Simulation summary

CH2C(C)O adsorbed on Ru(10-11)
functional: rev-vdW-DF2
shortest adsorbate-to-substrate C–Ru bond distance: 2.08 Å
shortest adsorbate-to-substrate O–Ru bond distance: 2.18 Å
max. C-C bond length (adsorbate): 1.46 Å
length of the C–H bond in the adsorbed state: 1.09 Å
length of the C–O bond in the adsorbed state: 1.38 Å